First-principles data

The Os_Zr defect in monoclinic ZrO2 (P21/c, no. 14) (charge +3, spin 1/2, about C1 symmetry, nucleus: Zr with 7 O at 2.04 to 2.30 Å, 3.48 Å from the atom with the most spin) was studied in DD-PBE0 on HSE06 geometries (remark: hardly checked against measurements for such a metal; the isotropic part is numerically unsure by about 3 MHz; the isotropic part lacks core polarization), where its isotropic ⁹¹Zr HFCC equals -12.0 MHz.
A Fe_Ga-Ge_Ga pair in β-Ga2O3 (charge 0, spin 2, on the Ga site with 4 O at a mean 1.84 Å and the Ga site with 6 O at a mean 2.00 Å, about C1 symmetry, nucleus: O with 1 Ge at 1.73 Å, 1 Ga at 1.97 Å and 1 Fe at 2.13 Å, 2.13 Å from the atom with the most spin) was studied in r²SCAN on HSE06 geometries (remark: in a test radical the isotropic part was over 25% off the all-electron value), where its ¹⁷O A_iso equals -13.7 MHz and its anisotropic part b of the ¹⁷O hyperfine interaction (A∥ = a_iso + 2b) equals -1.66 MHz.